GGA-PBEsol gives rhombohedral Zr₇Ba₆CsO₂₁ in R3̄ a bulk modulus K of 159 GPa. r²SCAN gives monoclinic Mo₈Al₃N₁₆ in P2/m a bulk modulus K of 200 GPa. r²SCAN gives monoclinic AlInSe₃ in Cc a bulk modulus K of 30 GPa. r²SCAN predicts that monoclinic Cu₄Ni₉V₃ in P2₁/m has a bulk modulus K of 217 GPa.